Relaxed structures from a DFT study of these cases:
- an N vacancy with added 2 F near the interface of SiO2 on the polar faces of Al0.25Ga0.75N
- an N vacancy near the interface of SiO2 on the polar faces of Al0.25Ga0.75N

They can include metastable forms and reference structures, such as a clean host or a free molecule. Learned potentials proposed many of the starting structures, and made any amorphous part.

A periodic cell (Al20F2Ga59H6N74O73Si33, net moment 1 μB), relaxed in r2SCAN:
267
Lattice="11.4786 0 0 -0.4415 11.4701 0 0.8757 -0.6175 24.9292" pbc="T T T"
N 2.305 8.919 0.432
N 8.496 7.26 0.531
N 4.637 11.151 0.575
N 9.412 4.24 0.681
N 6.248 4.977 0.729
N 3.304 5.8 0.719
N 0.163 6.524 0.705
N 5.433 8.02 0.689
N 1.903 0.505 0.848
N 1.051 3.483 0.837
N 10.772 9.65 0.834
N 7.803 10.417 0.843
N 10.393 1.214 0.919
N 7.237 1.993 0.853
N 4.149 2.781 0.926
Ga 10.309 7.798 1.238
Ga 4.106 9.388 1.202
Ga 6.807 0.175 1.337
Ga 3.767 0.938 1.302
Ga 11.166 4.78 1.337
Ga 8.036 5.481 1.262
Ga 1.928 7.113 1.257
Ga 7.229 8.607 1.316
Al 1.071 10.154 1.268
Al 0.614 1.748 1.442
Ga 9.031 2.476 1.393
Ga 2.803 4.059 1.422
Al 5.032 6.258 1.372
Al 9.509 10.941 1.431
Ga 5.92 3.261 1.487
N 8.059 5.543 3.25
N 2.004 7.109 3.244
N 10.306 7.817 3.213
N 4.141 9.328 3.213
N 1.134 10.083 3.181
N 6.805 0.192 3.294
N 3.76 0.962 3.28
N 0.66 1.755 3.308
N 9.003 2.511 3.338
N 11.202 4.788 3.281
N 5.035 6.314 3.277
N 7.191 8.582 3.257
N 9.483 10.895 3.3
N 5.93 3.31 3.401
N 2.838 4.1 3.356
Ga 1.979 0.43 3.853
Ga 10.357 1.23 3.91
Ga 7.237 1.987 3.947
Ga 4.147 2.766 3.949
Ga 9.429 4.316 3.925
Al 6.345 5.075 3.928
Al 3.292 5.849 3.914
Ga 0.201 6.579 3.872
Ga 8.548 7.319 3.893
Al 5.459 8.083 3.859
Al 2.414 8.857 3.86
Ga 10.818 9.597 3.854
Ga 7.699 10.372 3.892
Ga 4.605 11.123 3.906
Ga 1.066 3.547 3.953
N 1.978 0.451 5.793
N 10.36 1.237 5.843
N 6.36 5.075 5.83
N 3.276 5.867 5.826
N 0.246 6.56 5.84
N 8.57 7.351 5.847
N 5.472 8.123 5.771
N 2.453 8.842 5.773
N 10.826 9.612 5.796
N 7.681 10.414 5.841
N 7.229 1.97 5.883
N 4.145 2.78 5.898
N 1.047 3.577 5.891
N 9.498 4.342 5.874
N 4.648 11.123 5.896
Al 6.854 0.209 6.424
Ga 3.72 0.974 6.444
Ga 0.667 1.745 6.436
Ga 9.021 2.53 6.43
Al 1.975 7.106 6.432
Al 4.181 9.337 6.41
Ga 1.117 10.133 6.433
Ga 9.489 10.893 6.412
Ga 5.929 3.297 6.513
Ga 2.824 4.09 6.513
Al 11.237 4.832 6.482
Ga 8.118 5.572 6.522
Ga 5.052 6.354 6.521
Ga 10.363 7.833 6.454
Ga 7.234 8.621 6.491
N 6.877 0.233 8.323
N 9.008 2.536 8.345
N 2 7.117 8.326
N 4.249 9.328 8.317
N 9.515 10.904 8.338
N 3.728 0.999 8.424
N 0.723 1.713 8.364
N 11.25 4.823 8.382
N 10.358 7.843 8.388
N 1.145 10.202 8.367
N 5.892 3.327 8.488
N 2.868 4.063 8.489
N 8.066 5.548 8.475
N 5.11 6.367 8.527
N 7.221 8.613 8.464
Ga 4.65 11.158 8.672
Ga 10.373 1.262 8.876
Al 1.992 0.465 9.046
Ga 7.262 2.023 9.01
Al 4.155 2.762 9.017
Ga 1.049 3.5 9.038
Ga 9.472 4.301 9.027
Ga 2.445 8.898 8.999
Ga 10.855 9.628 8.992
Ga 7.764 10.41 9.003
Ga 3.303 5.903 9.108
Ga 0.249 6.625 9.063
Ga 8.6 7.337 9.091
Al 5.509 8.13 9.14
Al 6.357 5.063 9.171
F 4.969 10.915 10.618
N 10.348 1.353 10.748
N 1.928 0.511 10.904
N 4.079 2.806 10.887
N 9.504 4.239 10.944
N 2.552 8.932 10.897
N 10.882 9.623 10.908
N 7.898 10.433 10.946
N 7.292 2.033 10.981
N 0.344 6.679 10.991
N 8.626 7.304 11.018
N 1.023 3.438 11.055
N 6.344 5.022 11.145
N 5.478 8.216 11.116
N 3.256 5.937 11.151
Ga 2.772 4.118 11.329
Ga 9.709 11.009 11.375
Al 9.086 2.507 11.54
Ga 11.263 4.881 11.539
Al 0.547 1.586 11.577
Ga 5.835 3.158 11.638
Ga 7.362 8.632 11.644
Al 4.166 9.536 11.582
Ga 7.218 0.303 11.702
Ga 8.207 5.513 11.687
Al 2.013 7.309 11.746
Ga 10.409 7.89 11.739
Ga 1.155 10.173 11.701
Ga 5.067 6.378 11.88
Ga 3.354 1.353 12.029
F 3.592 10.955 12.505
O 11.209 0.452 12.927
H 2.352 1.921 13.123
O 5.158 1.988 13.054
O 6.217 10.915 13.15
O 9.061 1.878 13.185
O 11.373 5.123 13.322
H 10.45 7.99 13.268
O 8.659 5.132 13.399
O 2.292 7.953 13.376
O 7.608 8.695 13.44
O 5.06 6.34 13.719
Si 9.993 0.823 14.002
Si 7.259 10.094 14.13
Si 10.047 5.134 14.221
O 8.645 10.971 14.295
Si 5.174 2.002 14.696
O 3.866 9.672 14.736
O 3.251 4.815 14.803
Si 2.71 8.507 14.843
O 6.315 3.122 15.012
Si 4.292 6.067 15.113
O 3.687 2.338 15.235
O 10.156 3.835 15.184
O 10.72 1.333 15.338
O 10.014 6.394 15.255
O 5.47 0.58 15.362
O 6.412 9.892 15.494
O 1.182 3.128 15.597
O 3.36 7.275 15.64
Si 2.739 3.555 15.697
Si 4.91 10.473 15.704
O 1.55 9.104 15.796
Si 11.107 2.795 15.936
O 7.788 5.191 16.041
Si 7.156 3.695 16.273
O 5.251 5.889 16.43
Si 8.873 6.385 16.383
O 8.384 7.936 16.57
O 10.663 9.37 16.65
O 8.262 2.619 16.736
O 3.038 3.913 17.212
Si 0.711 9.142 17.169
O 4.444 10.296 17.24
Si 9.219 9.107 17.331
O 10.723 2.779 17.526
O 6.118 3.772 17.526
O 8.355 10.466 17.524
O 9.496 5.972 17.824
Si 5.678 5.293 17.893
O 0.868 7.77 18.046
Si 9.187 2.639 18.08
O 1.184 10.374 18.15
Si 3.048 4.458 18.71
O 6.981 5.911 18.684
Si 4.686 10.877 18.734
O 9.613 8.654 18.841
O 6.671 -0.164 18.878
Si 8.266 -0.205 18.851
O 4.269 0.768 18.937
O 8.931 1.264 18.866
O 4.423 5.307 18.905
O 1.757 5.391 18.936
Si 8.53 5.466 19.023
O 8.742 3.853 19.072
Si 1.347 6.899 19.331
O 3.036 3.16 19.638
Si 0.996 10.844 19.708
O 4.264 9.703 19.779
Si 3.404 1.643 20
O 2.679 7.558 19.974
O 1.97 0.863 20.051
Si 9.706 9.636 20.131
O 10.906 10.716 20.066
O 8.336 10.483 20.186
O 9.012 6.152 20.399
O 11.635 6.746 20.437
Si 3.14 8.945 20.665
O 1.807 9.865 20.704
Si 10.202 6.973 21.129
O 4.298 1.819 21.341
O 9.923 8.56 21.294
O 5.777 -0.234 22.053
O 3.591 8.635 22.198
Si 5.236 1.204 22.498
O 10.143 6.464 22.694
O 6.445 2.004 23.237
O 5.328 4.226 23.239
O 6.147 8.711 23.155
O 11.513 4.296 23.281
O 2.751 4.815 23.336
O 1.495 7.411 23.284
O 10.192 1.966 23.395
O 8.78 4.14 23.37
O 7.416 6.323 23.415
O 1.559 0.962 23.486
O 4.71 6.671 23.538
Si 2.678 8.45 23.541
Ga 6.032 10.454 23.506
O 8.22 -0.489 23.558
O 8.74 8.399 23.596
O 2.053 9.963 23.636
O 10.353 10.411 23.587
O 4.137 0.77 23.688
Ga 7.015 3.765 23.691
Ga 1.167 5.65 23.675
Si 8.962 6.818 23.736
Si 10.214 3.517 23.791
Si 4.207 5.152 23.847
Si 6.167 7.313 23.84
Ga 11.299 0.654 23.864
Si 2.742 0.042 24.016
Si 8.882 9.934 23.998
H 1.953 2.864 24.741
H 11.588 9.111 24.74
H 8.09 1.344 24.756
H 5.094 2.2 24.838

A periodic cell (Al20F2Ga59H6N74O73Si33, charge +1), relaxed in r2SCAN:
267
Lattice="11.4786 0 0 -0.4415 11.4701 0 0.8757 -0.6175 24.9292" pbc="T T T"
N 2.293 8.845 0.449
N 8.488 7.182 0.496
N 4.621 11.07 0.589
N 9.397 4.162 0.686
N 6.236 4.902 0.745
N 3.29 5.724 0.718
N 0.153 6.451 0.704
N 5.417 7.942 0.685
N 1.03 3.402 0.845
N 10.749 9.57 0.843
N 7.781 10.334 0.847
N 1.875 0.422 0.874
N 10.371 1.139 0.93
N 7.221 1.91 0.873
N 4.13 2.704 0.958
Ga 8.026 5.413 1.249
Ga 10.288 7.719 1.225
Ga 4.089 9.308 1.207
Ga 6.788 0.09 1.346
Ga 3.742 0.855 1.302
Ga 11.15 4.705 1.332
Ga 1.914 7.037 1.257
Ga 7.216 8.523 1.299
Al 1.046 10.073 1.274
Ga 9.012 2.398 1.401
Ga 2.78 3.984 1.418
Al 5.015 6.182 1.368
Al 9.484 10.863 1.433
Al 0.589 1.666 1.454
Ga 5.908 3.181 1.495
N 8.035 5.463 3.244
N 1.972 7.026 3.25
N 10.275 7.736 3.21
N 4.108 9.242 3.228
N 1.1 9.997 3.196
N 6.775 0.101 3.313
N 3.728 0.868 3.295
N 0.626 1.66 3.321
N 11.171 4.701 3.282
N 5.007 6.232 3.272
N 7.161 8.498 3.255
N 9.449 10.808 3.312
N 8.977 2.418 3.352
N 5.91 3.222 3.413
N 2.806 4.012 3.357
Ga 1.943 0.34 3.861
Ga 10.328 1.138 3.925
Ga 4.12 2.677 3.93
Ga 1.032 3.451 3.943
Ga 9.394 4.226 3.915
Al 6.319 4.994 3.913
Al 3.262 5.763 3.896
Ga 0.163 6.495 3.86
Ga 8.518 7.236 3.884
Al 5.428 7.998 3.852
Al 2.378 8.773 3.865
Ga 10.786 9.512 3.857
Ga 7.67 10.282 3.902
Ga 4.574 11.033 3.909
Ga 7.213 1.894 3.955
N 1.934 0.356 5.817
N 6.324 4.994 5.817
N 3.236 5.775 5.801
N 0.186 6.468 5.835
N 8.528 7.267 5.845
N 5.423 8.037 5.771
N 2.402 8.757 5.795
N 10.788 9.529 5.813
N 10.327 1.129 5.87
N 7.2 1.866 5.902
N 4.117 2.681 5.883
N 1 3.46 5.882
N 9.447 4.235 5.869
N 7.64 10.322 5.871
N 4.606 11.028 5.93
Al 6.808 0.113 6.44
Ga 3.676 0.889 6.426
Ga 8.995 2.424 6.442
Al 11.189 4.72 6.445
Al 1.924 6.998 6.401
Al 4.133 9.239 6.408
Ga 9.45 10.793 6.441
Ga 0.623 1.642 6.473
Ga 5.901 3.212 6.476
Ga 2.781 3.991 6.46
Ga 8.084 5.485 6.502
Ga 5.005 6.262 6.501
Ga 10.313 7.757 6.453
Ga 7.181 8.52 6.486
Ga 1.065 10.048 6.457
N 11.193 4.691 8.33
N 1.932 6.981 8.286
N 6.798 0.133 8.382
N 3.681 0.915 8.434
N 0.675 1.586 8.431
N 8.988 2.405 8.37
N 5.871 3.249 8.447
N 2.82 3.942 8.402
N 10.288 7.792 8.402
N 4.177 9.234 8.351
N 1.09 10.122 8.435
N 9.457 10.784 8.389
N 8.035 5.468 8.458
N 5.05 6.274 8.504
N 7.135 8.506 8.465
Ga 4.568 11.059 8.637
Al 4.125 2.708 8.948
Ga 2.366 8.745 8.939
Ga 10.325 1.123 8.957
Ga 7.221 1.953 8.994
Ga 1.035 3.415 9.027
Ga 9.426 4.2 8.995
Ga 0.147 6.491 8.957
Ga 7.692 10.283 8.994
Al 1.981 0.384 9.077
Al 6.319 4.989 9.119
Ga 3.244 5.732 9.062
Ga 8.528 7.258 9.092
Ga 10.803 9.546 9.072
Al 5.428 8.024 9.155
N 4.109 2.753 10.79
N 2.371 8.691 10.833
N 10.3 1.143 10.865
N 9.426 4.14 10.905
N 0.149 6.507 10.852
N 7.742 10.298 10.927
N 7.265 1.972 10.974
N 0.987 3.321 10.976
N 3.179 5.756 11.021
N 8.524 7.267 11.029
N 2.046 0.415 11.082
N 6.312 4.963 11.086
N 10.871 9.587 11.084
N 5.342 8.114 11.155
F 4.432 10.902 11.18
Ga 11.193 4.715 11.488
Al 1.827 6.981 11.498
Ga 9.517 10.839 11.543
Ga 7.126 0.232 11.605
Al 0.533 1.566 11.577
Al 9.068 2.435 11.55
Ga 5.825 3.139 11.561
Ga 2.713 3.977 11.646
Ga 1.22 10.027 11.61
Ga 8.158 5.44 11.655
Ga 10.341 7.726 11.748
Ga 7.222 8.533 11.706
Al 3.887 9.201 11.748
Ga 3.646 1.25 11.794
Ga 4.943 6.216 11.809
O 5.005 1.898 13.063
H 2.792 3.643 13.142
F 1.708 7.236 13.136
O 2.736 9.751 13.114
O 11.641 0.891 13.154
O 9.246 2.088 13.237
O 11.335 5.043 13.247
O 6.819 -0.163 13.282
H 10.382 7.865 13.266
O 8.648 5.233 13.371
O 7.472 8.88 13.482
O 4.979 6.032 13.625
O 8.997 11.029 13.777
Si 10.243 1.056 13.976
Si 7.434 10.363 14.082
Si 10.046 5.207 14.179
Si 5.182 2.296 14.693
O 6.366 3.431 14.732
Si 3.013 9.339 14.735
O 3.596 7.864 14.82
Si 4.207 6.383 15.006
O 4.228 10.361 14.95
O 3.703 2.761 15.124
O 10.104 3.967 15.211
O 10.079 6.52 15.161
O 3.005 5.298 15.252
O 10.636 1.454 15.483
O 1.14 3.29 15.645
O 6.832 10.469 15.578
O 5.68 1.128 15.672
Si 2.67 3.813 15.816
O 1.808 9.517 15.789
O 7.765 5.533 15.908
Si 5.324 11.005 15.93
Si 11.065 2.961 15.995
Si 7.135 4.023 16.068
Si 8.947 6.628 16.295
O 5.136 6.49 16.361
O 8.607 8.222 16.517
O 8.149 2.94 16.718
O 10.871 9.643 16.665
O 5.953 4.181 17.173
Si 0.926 9.384 17.163
O 2.966 3.787 17.379
Si 9.428 9.35 17.365
O 4.868 10.587 17.404
O 10.641 3.048 17.562
O 8.545 10.69 17.638
Si 5.623 5.681 17.702
O 9.485 6.151 17.748
O 1.049 7.937 17.925
Si 9.086 2.92 18.061
O 1.415 10.538 18.218
O 6.943 6.211 18.524
O 4.405 5.582 18.748
Si 3.115 4.597 18.752
O 8.93 1.542 18.864
O 1.821 5.543 18.95
Si 8.461 5.73 18.936
O 9.83 8.862 18.86
Si 5.359 -0.439 18.96
Si 8.456 0.013 18.975
O 8.601 4.116 19.053
O 6.881 -0.018 19.202
O 4.452 0.894 19.151
Si 1.383 7.063 19.278
Si 1.657 -0.393 19.753
O 3.329 3.419 19.819
O 4.456 9.733 19.827
O 2.059 1.156 19.988
O 2.626 7.795 20.007
Si 3.535 1.848 20.107
Si 9.927 9.803 20.189
O 11.159 10.836 20.158
O 8.937 6.435 20.304
O 11.597 6.881 20.295
O 8.627 10.741 20.281
Si 3.26 9.097 20.722
O 2.115 10.237 20.799
Si 10.201 7.1 21.071
O 10.036 8.691 21.335
O 4.295 1.902 21.531
O 5.784 -0.237 22.075
O 3.634 8.667 22.25
Si 5.236 1.171 22.598
O 10.118 6.453 22.589
O 5.348 4.191 23.228
O 1.541 7.322 23.249
O 6.149 8.648 23.155
O 11.488 4.264 23.286
O 2.75 4.713 23.34
O 6.437 1.944 23.377
O 10.187 1.913 23.39
O 8.78 4.109 23.383
O 7.399 6.26 23.398
O 1.552 0.89 23.502
O 4.681 6.617 23.539
Ga 6.019 10.387 23.51
O 8.204 -0.553 23.573
O 8.732 8.333 23.579
Si 2.688 8.387 23.553
O 10.341 10.352 23.618
Ga 7.017 3.725 23.719
Ga 1.182 5.577 23.672
Si 8.957 6.746 23.683
O 1.993 9.869 23.684
O 4.138 0.644 23.753
Si 10.206 3.461 23.794
Si 4.202 5.083 23.84
Si 6.15 7.246 23.832
Ga 11.284 0.597 23.872
Si 2.716 -0.049 24.04
Si 8.866 9.864 23.999
H 1.933 2.772 24.748
H 8.061 1.264 24.776
H 11.568 9.046 24.751
H 5.104 2.129 24.873

A periodic cell (Al20F2Ga59H6N74O73Si33, charge -1), relaxed in r2SCAN:
267
Lattice="11.4786 0 0 -0.4415 11.4701 0 0.8757 -0.6175 24.9292" pbc="T T T"
N 2.252 8.84 0.413
N 8.447 7.183 0.478
N 9.35 4.156 0.646
N 4.572 11.055 0.557
N 6.197 4.891 0.712
N 3.251 5.715 0.676
N 0.11 6.443 0.657
N 5.38 7.925 0.651
N 1.818 0.407 0.839
N 7.172 1.898 0.838
N 0.984 3.39 0.807
N 10.703 9.558 0.805
N 7.728 10.317 0.804
N 10.322 1.136 0.9
N 4.082 2.696 0.93
Ga 7.982 5.405 1.231
Ga 1.871 7.024 1.226
Ga 10.246 7.708 1.204
Ga 4.047 9.29 1.186
Ga 6.74 0.08 1.324
Ga 3.689 0.844 1.275
Ga 11.104 4.696 1.298
Al 4.971 6.168 1.345
Ga 7.168 8.512 1.286
Al 0.997 10.059 1.252
Al 0.541 1.656 1.431
Ga 8.957 2.392 1.375
Ga 2.733 3.975 1.391
Al 9.433 10.852 1.393
Ga 5.86 3.167 1.471
N 3.67 0.847 3.249
N 11.114 4.684 3.239
N 7.976 5.442 3.212
N 4.952 6.209 3.242
N 1.919 7.001 3.208
N 10.219 7.712 3.174
N 7.102 8.478 3.227
N 4.053 9.217 3.185
N 1.044 9.974 3.161
N 6.715 0.084 3.272
N 0.571 1.644 3.288
N 8.912 2.404 3.313
N 2.752 3.993 3.317
N 9.386 10.789 3.264
N 5.852 3.202 3.379
Ga 1.891 0.321 3.842
Ga 0.11 6.473 3.839
Al 5.368 7.975 3.838
Al 2.324 8.747 3.838
Ga 10.722 9.493 3.826
Ga 10.263 1.12 3.887
Ga 7.149 1.874 3.942
Ga 4.062 2.652 3.913
Ga 0.978 3.438 3.919
Ga 9.339 4.207 3.895
Al 6.26 4.967 3.901
Al 3.207 5.737 3.88
Ga 8.459 7.214 3.862
Ga 7.605 10.268 3.881
Ga 4.513 11.013 3.889
N 5.354 8.007 5.744
N 1.869 0.326 5.78
N 10.246 1.107 5.811
N 4.048 2.645 5.845
N 0.94 3.448 5.84
N 9.385 4.211 5.834
N 6.258 4.955 5.792
N 3.173 5.737 5.775
N 0.127 6.439 5.8
N 8.458 7.231 5.807
N 2.344 8.717 5.75
N 10.705 9.496 5.764
N 7.558 10.298 5.832
N 7.122 1.835 5.876
N 4.531 10.994 5.865
Al 6.711 0.08 6.436
Ga 3.619 0.853 6.437
Ga 0.544 1.625 6.418
Ga 8.919 2.399 6.422
Al 11.126 4.694 6.435
Al 1.867 6.963 6.388
Ga 10.244 7.718 6.423
Al 4.067 9.22 6.402
Ga 0.995 10.003 6.408
Ga 9.369 10.775 6.4
Ga 5.816 3.177 6.493
Ga 2.725 3.947 6.469
Ga 8.013 5.449 6.492
Ga 4.941 6.226 6.494
Ga 7.115 8.49 6.464
N 6.691 0.093 8.349
N 0.565 1.582 8.332
N 8.907 2.387 8.334
N 11.121 4.667 8.311
N 1.873 6.937 8.266
N 4.104 9.197 8.324
N 0.993 10.043 8.347
N 9.357 10.765 8.327
N 3.596 0.871 8.399
N 5.78 3.205 8.445
N 2.761 3.891 8.398
N 7.96 5.424 8.433
N 10.208 7.729 8.355
N 7.072 8.466 8.424
N 4.987 6.226 8.472
Ga 4.467 11.021 8.775
Ga 10.244 1.102 8.927
Ga 2.298 8.703 8.924
Al 1.85 0.347 8.985
Ga 7.142 1.913 8.981
Ga 0.969 3.377 9.012
Ga 9.356 4.17 8.999
Ga 0.092 6.459 8.959
Ga 10.681 9.502 8.986
Ga 7.594 10.259 8.964
Al 4.037 2.637 9.066
Al 6.248 4.941 9.133
Ga 3.185 5.682 9.074
Ga 8.453 7.21 9.078
Al 5.365 7.976 9.124
N 1.711 0.322 10.796
N 10.176 1.128 10.825
N 2.285 8.688 10.847
N 7.202 1.932 10.921
N 4.036 2.691 10.887
N 0.922 3.292 10.944
N 9.365 4.122 10.912
N 11.588 6.485 10.851
N 7.629 10.277 10.885
F 4.539 10.731 10.879
N 3.131 5.734 11.013
N 8.46 7.221 11.008
N 10.672 9.499 10.967
N 6.282 4.948 11.083
N 5.307 8.039 11.085
Ga 1.009 10.046 11.261
Al 0.471 1.501 11.47
Al 8.974 2.404 11.53
Ga 11.156 4.675 11.482
Al 1.788 6.951 11.545
Ga 9.402 10.825 11.474
Ga 6.964 0.203 11.555
Ga 5.755 3.119 11.574
Ga 2.692 3.891 11.638
Ga 8.109 5.413 11.697
Ga 10.261 7.694 11.707
Ga 7.157 8.503 11.66
Al 3.887 9.151 11.701
Ga 4.898 6.183 11.799
Ga 3.488 1.231 12.489
O 11.586 0.924 13.086
O 6.706 -0.272 13.229
O 9.197 2.149 13.235
O 5.475 2.259 13.191
H 2.664 3.803 13.177
O 11.346 5.051 13.231
F 1.817 7.144 13.197
H 10.379 7.848 13.221
O 3.184 9.489 13.236
O 8.684 5.317 13.419
O 7.502 8.859 13.428
O 5 6.175 13.635
O 8.949 11.073 13.679
Si 10.217 1.103 13.917
Si 7.417 10.35 14.002
Si 10.096 5.251 14.201
Si 5.453 2.478 14.782
Si 3.213 9.317 14.852
O 6.547 3.656 15.004
Si 4.343 6.389 15.095
O 3.922 2.823 15.204
O 10.191 6.568 15.196
O 10.225 4.03 15.265
O 3.116 5.324 15.308
O 3.777 7.883 15.258
O 4.221 10.495 15.262
O 10.669 1.493 15.424
O 6.931 10.484 15.534
O 1.285 3.26 15.639
O 5.935 1.236 15.7
O 1.845 9.496 15.746
Si 2.81 3.821 15.828
Si 5.93 -0.35 15.993
Si 11.191 2.962 15.965
O 7.984 5.563 16.134
Si 7.352 4.066 16.324
O 5.369 6.315 16.395
Si 9.137 6.703 16.394
O 8.732 8.286 16.59
O 10.942 9.762 16.749
O 8.364 2.924 16.859
Si 1.018 9.434 17.139
O 3.077 3.832 17.412
Si 9.506 9.436 17.447
O 6.245 4.158 17.517
O 5.268 10.741 17.534
O 10.861 3.018 17.57
Si 5.815 5.687 17.831
O 8.587 10.747 17.777
O 9.705 6.291 17.862
O 1.094 7.998 17.949
Si 9.34 2.943 18.16
O 1.573 10.576 18.187
O 7.121 6.283 18.654
Si 3.243 4.671 18.759
O 4.534 5.659 18.808
O 9.915 8.914 18.932
O 9.178 1.597 19.027
O 1.955 5.626 18.951
Si 8.659 5.805 19.007
Si 5.568 -0.327 19.076
Si 8.606 0.096 19.143
O 8.887 4.195 19.108
O 4.595 0.97 19.205
Si 1.488 7.134 19.282
O 7.046 0.151 19.487
Si 1.796 -0.321 19.698
O 3.451 3.504 19.847
O 2.15 1.246 19.891
O 4.612 9.8 19.862
O 2.721 7.911 19.984
Si 3.621 1.925 20.097
O 11.311 10.883 20.133
O 11.743 6.889 20.348
Si 10.091 9.845 20.251
O 9.083 6.503 20.398
O 8.8 10.784 20.42
Si 3.377 9.19 20.722
O 2.273 10.372 20.782
Si 10.365 7.145 21.142
O 10.271 8.741 21.397
O 4.28 1.941 21.569
O 5.74 -0.235 22.086
O 3.662 8.716 22.262
Si 5.207 1.174 22.616
O 10.215 6.488 22.661
O 6.158 8.635 23.125
O 5.329 4.19 23.193
O 1.557 7.307 23.187
O 10.14 1.907 23.347
O 8.755 4.111 23.33
O 11.477 4.227 23.254
O 2.725 4.713 23.295
O 6.414 1.939 23.388
O 7.404 6.262 23.366
O 8.159 -0.557 23.536
O 1.509 0.884 23.461
O 4.67 6.608 23.494
O 8.729 8.338 23.507
Si 2.671 8.394 23.523
Ga 5.975 10.366 23.506
Ga 1.15 5.571 23.632
O 1.941 9.863 23.635
O 10.297 10.364 23.606
O 4.092 0.64 23.747
Ga 6.995 3.727 23.701
Si 8.96 6.758 23.667
Si 10.173 3.454 23.759
Si 4.176 5.079 23.802
Si 6.139 7.232 23.801
Ga 11.242 0.605 23.852
Si 2.665 -0.059 24.009
Si 8.821 9.863 23.963
H 8.005 1.252 24.741
H 1.887 2.758 24.711
H 11.528 9.031 24.713
H 5.06 2.129 24.848
